DFT results

Calculations on Mo2W2Se3Te5 (Cm) (at p = 4 GPa) with evGW0@r2SCAN yield a calculated smallest direct gap of 1.298 eV.

With hybrid DFT (HSE06), we obtain for NiMnSrGe2 (F222) (chemically ordered, F222) (remark: doubtful: it includes the strain energy of another functional's geometry) an energy of formation of -0.42 eV per atom.

With DFT (r2SCAN), we obtain for Ga3RuMn2 (P4/mmm) an energy of formation of -0.23 eV per atom.

Calculations on BaGeS2O8 (R-3m) with hybrid DFT (HSE06) yield a calculated smallest direct gap of 5.439 eV.

Calculations on TiNa2In3O6 (C2/m) with hybrid DFT (HSE06) (remark: doubtful: the result may have an error that comes from the set-up or the analysis) yield a largest spin moment on one atom of 0.506 μB.

With DFT (r2SCAN), we obtain for Bi2S3 (P21/m) (on the lattice of Bi2Se3) a hole mass (harmonic mean over directions) of 1.486 m_e and a median energy of the optical transitions of 3.691 eV.

Calculations on CrGa2TeO8 (Cmmm) with PET-OMat-S (machine-learned potential) yield a lowest optical phonon at the zone centre (negative if imaginary) of 83.90 cm⁻¹.

With PBEsol+SOC, we obtain for Eu2O2S (P-3m1) a calculated band gap of 0.00 eV.

With DFT (PBEsol), we obtain for B2PN (I-42d) a hole mass (harmonic mean over directions) of 0.775 m_e, a shear modulus (Hill average) of 225.2 GPa, a Young's modulus (Hill average) of 516.2 GPa, an elastic constant C11 of 494.3 GPa and an elastic constant C12 of 117.1 GPa.

Calculations on Ga2CuHf (Cmcm) with PET-MAD-S 1.6 (machine-learned potential) yield a volume of 15.7 Å³ per atom.

With SOGGA11, we obtain for SnCd2SiP4 (I-4) a mean electron mass of 0.18 electron masses.

Calculations on TlU2Se6 (Immm) ((001) biaxial strain, ε = +1.2%) with DFT (r2SCAN) yield a calculated band gap of 0.00 eV.